Simulation summary

HfZrO4 (Pc), Ti on Hf's site next to interstitial H, polar orthorhombic phase, Hf and Zr in alternate (001) planes, charge -2, spin 1/2, about C1 symmetry, nucleus: H with 1 Zr at 1.96 Å, 1 Hf at 1.98 Å and 2 O at 2.13 to 2.15 Å, part of the defect, 2.59 Å from the atom with the most spin / HSE06 hybrid DFT / smallest-magnitude principal value of the ¹H hyperfine tensor: -6.29 MHz / intermediate-magnitude principal value of the ¹H hyperfine tensor: -6.79 MHz / largest-magnitude principal value of the ¹H hyperfine tensor: 8.20 MHz